Simulation summary

crystal, symmetry, system, theory, remark, result
the reaction Rh(acac)(CO)2* → Rh(CO)2* + acac* on Rh(111) precovered with 11.4 Al per nm², -, "1.57 nm² cell, acac: acetylacetonate", harmonic transition-state theory on r2SCAN+rVV10//rev-vdW-DF2, "the same calculation in rev-vdW-DF2 missed its lab check on clean surfaces' barriers; the layer has a lower arrangement that the search missed; the barrier may be far too high, as the path may not begin at the reactant's lowest pose; the surface itself rearranges; the layer rearranges into a higher form than its reference, and a lower one may exist; the search may have missed a lower arrangement of the layer; the slab's lower magnetic state isn't used; may be too fast, as any rise to the separated fragments isn't counted", log10 of the reaction probability per collision from the gas (300 °C) 0.0
In-Zn-O in the amorphous phase (In:Zn at. ratio 1:5), -, "Zn atom (bonded to 4 O at 1.84 to 2.07 Å), defect-free, quenched sample 3", r2SCAN with semicore states, such values missed their lab check; a learned potential made the glass, quadrupole coupling C_Q of ⁶⁷Zn 32.8 MHz
gaseous ZrHF, -, name: fluorohydridozirconium, binary-encounter-Bethe (BEB) theory on G0W0 levels//ωB97X-D3(BJ), not checked against measurements, peak total electron-impact ionization cross section 7.46 Å²; electron energy at the peak of the ionization cross section 68 eV
In-Ga-O in the amorphous phase (In:Ga at. ratio 2:1), -, "Ga atom (bonded to 4 O; 1.99 Å from the defect) at an O vacancy (charge +2; the missing O was bonded to 2 In and 1 Ga; nearest metals Ga at 2.0 Å, In at 2.3 Å, In at 2.6 Å, Ga at 2.9 Å and Ga at 3.7 Å)", r2SCAN, such values missed their lab check; a learned potential made the glass, quadrupole coupling C_Q of ⁷¹Ga -13.5 MHz; field-gradient asymmetry η 0.78
elementary step N₂H₄* → NH₂NH* + H* on C₆H₆-covered Mo(321) with 1.2 preadsorbed C₆H₆ per nm², -, 1.67 nm² cell, harmonic transition-state theory on RPBE//rev-vdW-DF2, -, "log10 of the forward rate constant in s⁻¹ (200 °C) 8.5; log10 of the forward rate constant in s⁻¹ (300 °C) 9.3; log10 of the forward rate constant in s⁻¹ (400 °C) 9.8; log10 of the backward rate constant in s⁻¹ (300 °C, per site at unit coverages) -1.8"
monoclinic ZrO2, P21/c, "La on Zr's site next to interstitial H, in its lowest form at each charge", HSE06, not checked against measurements, transition level above valence band (0/-2) 4.16 eV; pressure coefficient of the transition level's height above the valence band (0/-2) -9 meV/GPa; pressure coefficient of the transition level's depth below the conduction band (0/-2) 6 meV/GPa
outward diffusion of F at the Ru/Si-terminated CsCl-type RuSi(110) surface, -, "the most weakly bound atom of an adsorbed layer of 9.6 F atoms/nm² (7 per cell), with the others left on the surface, from its most stable site 2.15 to 4.3 Å deep to that up to 2.15 Å deep", r2SCAN+rVV10 on rescaled rev-vdW-DF2 geometries, "not checked against measurements; the saddle leads to a state with a displaced host atom; not the effective barrier, as the route passes a lower minimum that would trap the atom", energy of the saddle point relative to the starting site (without zero-point energy) 0.33 eV
the reaction CH2OH* → HCHO* + H* on Al-terminated NiAl(100), -, -, rev-vdW-DF2, this method missed its lab check, activation barrier from the adsorbed reactant 0.45 eV
In-Ga-O in the amorphous phase (In:Ga at. ratio 3:1), -, "O atom (bonded to 2 In and 2 Ga; 3.96 Å from the defect) at an O vacancy holding two H (charge 0; as two H on metals; the missing O was bonded to 3 In and 1 Ga; nearest metals Ga at 2.1 Å, In at 2.2 Å, In at 2.2 Å, In at 2.3 Å and In at 3.6 Å)", r2SCAN, such values missed their lab check; a learned potential made the glass, quadrupole coupling C_Q of ¹⁷O 0.91 MHz; field-gradient asymmetry η 0.05
"Si(100)-(2×1), with one I on each dimer atom", -, "etch step (*Si)2(*SiI)SiI + HF(g) → (*Si)2(*SiI)SiF + HI(g) (HF replacing I), 1.18 nm² cell", rev-vdW-DF2//r2SCAN+rVV10, not checked against measurements; includes the strain of a crowded layer, "adsorption energy before reaction (negative if bound) -0.20 eV; reaction energy (from the separated reactants to the separated products) -0.21 eV; reaction energy (from the separated reactants to the adsorbed products, before desorption) -0.52 eV; desorption energy of the gaseous product 0.30 eV"
Ni(CO)₄(g) + 4 O₃(g) → Ni(s) + 4 CO₂(g) + 4 O₂(g), -, -, ωB97M(2) with measured sublimation enthalpies, the same calculation in ωB97M-V missed its lab check, reaction enthalpy at 298 K -15.03 eV
single zinc atom supported on bare m-HfO₂(1̄11), -, -, HSE06//r2SCAN+rVV10, the same calculation in r2SCAN+rVV10 missed its lab check on barriers, hopping diffusion barrier in the easiest direction 0.097 eV; hopping diffusion barrier in the second easiest direction 0.107 eV
hydroxylated (0001) surface of α-Al₂O₃ with OH coverages of 5.1 nm⁻² (terminal) and 5.1 nm⁻² (bridging), -, "C atom (in C6H8N, which has no bond to the surface; bonded to H and 2 C; one of 5 alike) of reacted aniline (turned into C6H8N (with H from the slab, with no bond to the surface)), coverage 0.73 per nm²", PBEsol ΔSCF on r2SCAN+rVV10 geometries, other products may be lower, "core-level C 1s binding energy (from the vacuum level of the adsorbate-free surface, calibrated to one measured line) 291.22 eV"
cubic yttrium sesquioxide, -, "scandium substitutional on yttrium (Sc_Y), charge +1, spin 1/2, on the Y site with 6 O at a mean 2.28 Å, about C1 symmetry, nucleus: Y with 6 O at 2.22 to 2.34 Å, 2.34 Å from the atom with the most spin", r2SCAN on HSE06 geometries, the isotropic part lacks core polarization, isotropic ⁸⁹Y hyperfine coupling a 7.33 MHz; axial ⁸⁹Y hyperfine coupling b (A∥ = a + 2b) -0.61 MHz
monoclinic (P21/c) HfO2 with Ba on 3.12% of the cation sites and W on 3.12% of the cation sites, -, "stress-free, one quasi-random Hf30BaWO64 cell", r2SCAN, -, mean static permittivity (at fixed strain) 19.3; lowest principal static permittivity (at fixed strain) 15.7; middle principal static permittivity (at fixed strain) 20.3; highest principal static permittivity (at fixed strain) 22.1
β-trisilicon tetranitride, "P6₃/m, hexagonal", "interstitial iridium atom (Irᵢ), charge +2, spin 1/2, about Ci symmetry, nucleus: N with 3 Si at 1.78 to 1.81 Å and 1 Ir at 2.26 Å, 2.26 Å from the atom with the most spin, mean of 2 alike", DD-PBE0 on HSE06 geometries, -, isotropic ¹⁴N hyperfine coupling a 1.99 MHz; axial ¹⁴N hyperfine coupling b (A∥ = a + 2b) 0.34 MHz; quadrupole coupling eQVzz/h of ¹⁴N 0.84 MHz; net spin on the atom (in its Voronoi cell) 0.002 electrons